{"compound": "monoclinic GaSc8Te3", "space_group": "Pm", "method": "r2SCAN meta-GGA", "saturation magnetisation μ_0M_s [T]": 0.012, "spin polarisation P(E_F) [%]": 2}
{"compound": "tetragonal BiIn3La12", "space_group": "P4/mmm", "method": "r2SCAN meta-GGA", "saturation magnetisation μ_0M_s [T]": 0.074, "spin polarisation P(E_F) [%]": 6}